Computed values

crystal & symmetry & system & theory & remark & result & experimental value \\
\hline
Sc$_3$YAl$_2$N$_6$ & C2 & - & PBE & - & bulk modulus B$_0$ 163 GPa & - \\
HfC & - & (001) film, about 12 Å thick, with Zr for the outermost Hf & PBEsol & - & average nearest-neighbor distance 2.271 Å; vertical distance between the top and bottom atoms 9.227 Å; nearest-neighbour distance from a substitution site to the rest of the slab 2.235 Å & - \\
BiSb$_3$Te$_6$ & Cm & neutral Bi on the Sb site (site 3 of 3), cell size N$_{atoms}$ = 30 & r2SCAN & - & DOS within ~0.4 eV of E$_F$ 0.115 states/eV per atom & - \\
Sn$_2$Pb$_2$SeS$_3$ & P4/mmm & - & PBE & - & bulk modulus B$_0$ 52 GPa & - \\
SnGe & F$\bar{4}$3m & neutral Ge monovacancy, cell size N$_{atoms}$ = 32 & PBEsol & - & DOS within ~0.4 eV of E$_F$ 0.264 states/eV per atom & - \\
MoGeSi & Cmmm & (100) surface, 7.0 Å film & optB88-vdW & - & DOS within ~0.2 eV of E$_F$ 0.727 states/eV per atom & - \\
arsenic trisulfide & P$\bar{1}$ & 2D sheet, 1L nanosheet & HSE06@PBE & - & computed band gap E$_g$ 3.13 eV & bulk As2S3 (amorphous): optical gap = 2.32 eV (Tauc plot) \\
MgCd$_2$Cl$_6$ & P$\bar{3}$1m & 2D sheet, 1L nanosheet & WC+SOC & doubtful & reciprocal of the direction-averaged inverse hole effective mass 1.483 m₀ & - \\
stannite-type CZTS & - & Bi-for-Sn substitution, 1 in every 4 substituted & PBEsol & doubtful: it includes the strain energy of another functional's geometry & energy of substitution 1.15 eV & - \\
TaNb & Cmmm & (010) slab, d$_{slab}$ = 4.6 Å & PET-MAD-S 1.6 (machine-learned potential) & - & specific surface energy 2.40 J m⁻² & - \\
molybdenum ditelluride & - & Bi-for-Mo substitution in a sheet, with 12.5% bismuth & LDA & - & electron work function 4.89 eV & - \\
ZrNiAl & P$\bar{6}$2m & (10$\bar{1}$0) slab, d$_{slab}$ = 6.0 Å & r2SCAN & - & DOS within ~0.2 eV of E$_F$ 0.803 states/eV per atom & - \\